First-principles data

ordered LiTa0.5Nb0.5O3 (space group No. 146); LAK (remark: doubtful: it includes the strain energy of another functional's geometry); mixing energy relative to LiTaO3 and LiNbO3 in the R3c structure 2.364 meV/atom